{"formula": "CaCu2Al", "sg": "P63/mmc", "case": "spin-orbit: if heavy", "xc": "r2SCAN", "r2SCAN electron-phonon resistivity at 300 K in the lowest-resistivity direction, including any SOC correction [uOhm cm]": 4.88, "r2SCAN electrical resistivity anisotropy ratio (max/min, including any SOC correction)": 4.93, "r2SCAN Ziman electron-phonon resistivity at 77 K, SOC-corrected where applicable [uOhm cm]": 1.03, "relative increase in electron-phonon resistivity with temperature at 300 K in r²SCAN (spin-orbit correction included, if any) [% per K]": 0.366, "electron Drude lifetime τD at T = 300 K from r2SCAN, with spin–orbit correction if any [fs]": 17.5, "r²SCAN intraband plasma frequency with spin-orbit coupling correction, if any [eV]": 6.48}
{"formula": "YCu2Zn", "sg": "P63/mmc, hexagonal", "case": "spin-orbit: if heavy", "xc": "r2SCAN", "r2SCAN electron-phonon resistivity at 300 K in the lowest-resistivity direction, including any SOC correction [uOhm cm]": 19.73, "r2SCAN electrical resistivity anisotropy ratio (max/min, including any SOC correction)": 2.12, "r2SCAN Ziman electron-phonon resistivity at 77 K, SOC-corrected where applicable [uOhm cm]": 4.47, "relative increase in electron-phonon resistivity with temperature at 300 K in r²SCAN (spin-orbit correction included, if any) [% per K]": 0.351, "electron Drude lifetime τD at T = 300 K from r2SCAN, with spin–orbit correction if any [fs]": 6.6, "r²SCAN intraband plasma frequency with spin-orbit coupling correction, if any [eV]": 5.58}
{"formula": "Ti2Cu2Be15", "sg": "R-3m, rhombohedral", "case": "spin-orbit: if heavy", "xc": "r2SCAN", "r2SCAN electron-phonon resistivity at 300 K in the lowest-resistivity direction, including any SOC correction [uOhm cm]": 14.64, "r2SCAN electrical resistivity anisotropy ratio (max/min, including any SOC correction)": 1.09, "r2SCAN Ziman electron-phonon resistivity at 77 K, SOC-corrected where applicable [uOhm cm]": 0.85, "temperature coefficient of the phonon-limited resistivity at 300 K [% per K]": 0.487, "electron Drude lifetime τD at T = 300 K from r2SCAN, with spin–orbit correction if any [fs]": 18.5, "r²SCAN intraband plasma frequency with spin-orbit coupling correction, if any [eV]": 4.20}
{"formula": "NbZn2Al", "sg": "P4/mmm, tetragonal", "case": "spin-orbit: if heavy", "xc": "r2SCAN", "r2SCAN electron-phonon resistivity at 300 K in the lowest-resistivity direction, including any SOC correction [uOhm cm]": 7.30, "r2SCAN electrical resistivity anisotropy ratio (max/min, including any SOC correction)": 1.04, "ρph(77 K) from Ziman's resistivity formula [uOhm cm]": 0.78, "relative increase in electron-phonon resistivity with temperature at 300 K in r²SCAN (spin-orbit correction included, if any) [% per K]": 0.386, "electron Drude lifetime τD at T = 300 K from r2SCAN, with spin–orbit correction if any [fs]": 27.8, "r²SCAN intraband plasma frequency with spin-orbit coupling correction, if any [eV]": 4.88}
{"formula": "V9CN8", "sg": "P-6m2, hexagonal", "case": "spin-orbit: if heavy", "xc": "r2SCAN", "r2SCAN electron-phonon resistivity at 300 K in the lowest-resistivity direction, including any SOC correction [uOhm cm]": 23.09, "r2SCAN electrical resistivity anisotropy ratio (max/min, including any SOC correction)": 1.40, "r2SCAN Ziman electron-phonon resistivity at 77 K, SOC-corrected where applicable [uOhm cm]": 0.66, "temperature coefficient of the phonon-limited resistivity at 300 K [% per K]": 0.554, "electron Drude lifetime τD at T = 300 K from r2SCAN, with spin–orbit correction if any [fs]": 25.5, "r²SCAN intraband plasma frequency with spin-orbit coupling correction, if any [eV]": 2.74}
{"formula": "L12 titanium trialuminide", "xc": "r2SCAN", "r2SCAN electron-phonon resistivity at 300 K in the lowest-resistivity direction, including any SOC correction [uOhm cm]": 10.83}
{"formula": "hexagonal titanium diboride", "case": "spin-orbit: if heavy", "xc": "r2SCAN", "r2SCAN electron-phonon resistivity at 300 K in the lowest-resistivity direction, including any SOC correction [uOhm cm]": 6.21, "r2SCAN electrical resistivity anisotropy ratio (max/min, including any SOC correction)": 1.28, "r2SCAN Ziman electron-phonon resistivity at 77 K, SOC-corrected where applicable [uOhm cm]": 0.18, "relative increase in electron-phonon resistivity with temperature at 300 K in r²SCAN (spin-orbit correction included, if any) [% per K]": 0.551, "electron momentum relaxation time at 300 K (Drude model) [fs]": 51.6, "r2SCAN plasma frequency [eV]": 3.76}
{"formula": "ScBeSi", "sg": "P63/mmc", "case": "spin-orbit: if heavy", "xc": "r2SCAN", "r2SCAN electron-phonon resistivity at 300 K in the lowest-resistivity direction, including any SOC correction [uOhm cm]": 12.96, "r2SCAN electrical resistivity anisotropy ratio (max/min, including any SOC correction)": 1.35, "ρph(77 K) from Ziman's resistivity formula [uOhm cm]": 0.91, "relative increase in electron-phonon resistivity with temperature at 300 K in r²SCAN (spin-orbit correction included, if any) [% per K]": 0.433, "electron Drude lifetime τD at T = 300 K from r2SCAN, with spin–orbit correction if any [fs]": 15.3, "r²SCAN intraband plasma frequency with spin-orbit coupling correction, if any [eV]": 4.75}
{"formula": "La2MgSi2S2", "sg": "R-3m, rhombohedral", "case": "spin-orbit: if heavy", "xc": "r2SCAN", "r2SCAN electron-phonon resistivity at 300 K in the lowest-resistivity direction, including any SOC correction [uOhm cm]": 18.51, "r2SCAN electrical resistivity anisotropy ratio (max/min, including any SOC correction)": 53.50, "r2SCAN Ziman electron-phonon resistivity at 77 K, SOC-corrected where applicable [uOhm cm]": 3.35, "relative increase in electron-phonon resistivity with temperature at 300 K in r²SCAN (spin-orbit correction included, if any) [% per K]": 0.404, "electron Drude lifetime τD at T = 300 K from r2SCAN, with spin–orbit correction if any [fs]": 12.2, "r²SCAN intraband plasma frequency with spin-orbit coupling correction, if any [eV]": 3.82}
{"formula": "Mg2Cu3Ga", "sg": "R-3m", "case": "spin-orbit: if heavy", "xc": "r2SCAN", "r2SCAN electron-phonon resistivity at 300 K in the lowest-resistivity direction, including any SOC correction [uOhm cm]": 5.35, "r2SCAN electrical resistivity anisotropy ratio (max/min, including any SOC correction)": 1.27, "r2SCAN Ziman electron-phonon resistivity at 77 K, SOC-corrected where applicable [uOhm cm]": 0.91, "relative increase in electron-phonon resistivity with temperature at 300 K in r²SCAN (spin-orbit correction included, if any) [% per K]": 0.367, "electron Drude lifetime τD at T = 300 K from r2SCAN, with spin–orbit correction if any [fs]": 19.7, "r²SCAN intraband plasma frequency with spin-orbit coupling correction, if any [eV]": 6.30}
{"formula": "CaYSe2", "sg": "P4/mmm, tetragonal", "xc": "r2SCAN", "r2SCAN electron-phonon resistivity at 300 K in the lowest-resistivity direction, including any SOC correction [uOhm cm]": 20.45}
{"formula": "Ti3AlO", "sg": "Cmcm, orthorhombic", "xc": "r2SCAN", "r2SCAN electron-phonon resistivity at 300 K in the lowest-resistivity direction, including any SOC correction [uOhm cm]": 26.79}